[RPBE] scandium aluminate (Cm) (remark: doubtful: it includes the strain energy of another functional's geometry): formation energy = -2.93 eV atom⁻¹
[SevenNet-0 (machine-learned potential)] Ni₄Zn₃Si₃ (Pm) (remark: without LO-TO splitting): highest phonon wavenumber at q = 0 (without LO–TO splitting) = 386 1/cm
[PBE] YSc2N3 (P-3m1): cell parameter a = 3.291 angstrom, lattice constant c = 8.052 angstrom, density ρ = 4.857 g cm⁻³, mean NN distance = 2.311 angstrom, shortest Y–neighbor distance in the first coordination shell = 2.388 angstrom, maximum first-shell bond length around yttrium = 2.388 angstrom
[PBE] Ba₂NF (P3̄m1), +4.5% equibiaxial strain in (0001): calculated lowest direct bandgap = 1.549 eV
[MACE-MPA-0 (machine-learned potential)] fluorite-type cobalt disilicide (Fm3̄m), -1.5% [110] uniaxial strain (remark: without LO-TO splitting): highest phonon wavenumber at q = 0 (without LO–TO splitting) = 326 1/cm
[SevenNet-0 (machine-learned potential)] BeZn₃S₄ (P3m1): volume per atom = 18.9 Å3/atom
[PET-MAD-S 1.6 (machine-learned potential)] Bi₄TeSe₃ (R3̄m): volume per atom = 29.4 Å3/atom
[LDA] CrMnV₂O₈ (C2/m), +1% equibiaxial strain in (001): volume per atom = 11.2 Å3/atom